Simulation summary

SrBeI4 (space group P21/c) / r2SCAN+rVV10 / shear modulus G 8 GPa / tensile modulus 22 GPa
praseodymium(III) oxide (Pr₂O₃) (space group Ia3̄, #206) / r2SCAN meta-GGA / shear modulus G 50 GPa / tensile modulus 132 GPa
ScGaS₃ (space group C2/c, #15) / r2SCAN meta-GGA / shear modulus G 35 GPa / tensile modulus 91 GPa
phosphorus trioxide (P₂O₃) (space group P2₁/c, #14) / r2SCAN meta-GGA / shear modulus G 9 GPa / tensile modulus 23 GPa
LiTi2O2N (space group P63/mmc) / r2SCAN meta-GGA / shear modulus G 103 GPa / tensile modulus 254 GPa
Li₄Sr₄Sb₃As (space group P6₃/mmc, #194) / r2SCAN meta-GGA / shear modulus G 31 GPa / tensile modulus 72 GPa
Sb₁₄Te₃ (space group P3̄m1, #164) / r2SCAN+D4 / shear modulus G 14 GPa / tensile modulus 33 GPa
Al4SnTe4 (space group I-4) / r2SCAN+rVV10 / shear modulus G 22 GPa / tensile modulus 55 GPa
Ni2Ir (space group Immm) / r2SCAN meta-GGA / shear modulus G 118 GPa / tensile modulus 306 GPa
Sc₂As (space group I4/mmm, #139) / r2SCAN meta-GGA / shear modulus G 57 GPa / tensile modulus 140 GPa
Ta₆Ru₇ (space group P1̄, #2) / r2SCAN meta-GGA / shear modulus G 95 GPa / tensile modulus 255 GPa
ScAu₂Ga (space group Amm2, #38) / r2SCAN meta-GGA / shear modulus G 24 GPa / tensile modulus 66 GPa
V₃Se₃S (space group P2₁/m, #11) / r2SCAN meta-GGA / shear modulus G 38 GPa / tensile modulus 90 GPa
Mg₂CdTeSe₂ (space group Imm2, #44) / r2SCAN+rVV10 / shear modulus G 15 GPa / tensile modulus 41 GPa
Be₂PoTe (space group Pna2₁, #33) / r2SCAN meta-GGA / shear modulus G 38 GPa / tensile modulus 93 GPa
LiBeAl₃Si₃₃C₃₆ (space group Cm, #8) / r2SCAN meta-GGA / shear modulus G 193 GPa / tensile modulus 447 GPa